DFT results

## orthorhombic CuZn₃InS₅ [C222₁, no. 20]
r2SCANh results
magnetic moment: 0.0 μB per atom

## hexagonal Ti₁₀Si₃As₃ [P6̄2m, no. 189], (101̄2) surface plane
r²SCAN results
workfunction: 4.1 eV

## tetragonal Li₂CaSiO₄ [I4̄2m, no. 121], temperature: 300
HSE results
maximum directional lattice thermal conductivity κ_lat at room temperature (BTE with HSE06 force constants): 7.40 W/(m·K)
average lattice thermal conductivity without isotope scattering at room temperature from the Boltzmann transport equation using HSE06: 6.63 W/(m·K)
four-phonon scattering rate normalized to the total rate for heat-carrying phonons at room temperature (BTE at the HSE06 level): 13.0 %
phonon MFP at 50% of cumulative κL at room temperature from the HSE06 Boltzmann transport equation: 18.5 nm
phonon thermal conductivity along a at room temperature from the BTE with HSE06 force constants: 7.40 W/(m·K)
lattice thermal conductivity κb at room temperature from HSE06 BTE calculations: 7.40 W/(m·K)

## trigonal Fe₂Zn [P3̄m1, no. 164], (011̄1) surface plane
r²SCAN results
workfunction: 4.6 eV